Simulation summary

## In1 Sb1 Te2 (R3m, no. 160)
B3PW91 results
calculated largest energy gap near the Fermi level: 0.617 eV
calculated energy of the lowest unoccupied state relative to the highest occupied state: 0.617 eV

## Pt1 S6 Se2 Sn3 (P3m1, no. 156)
LDA results
calculated largest energy gap near the Fermi level: 0.284 eV
calculated energy of the lowest unoccupied state relative to the highest occupied state: 0.284 eV